Crystal	System	Theory	Distance from the Si solute to the nearest W atom [Å]	Bader charge on the Si solute atom [e]	Voronoi volume of the Si solute [Å3]
Si at the Σ19 (116)[1-10] symmetric tilt grain boundary in bcc W	solute at its minimum-energy site, area per solute 0.62 nm²	r2SCAN	2.54	-0.61	14.2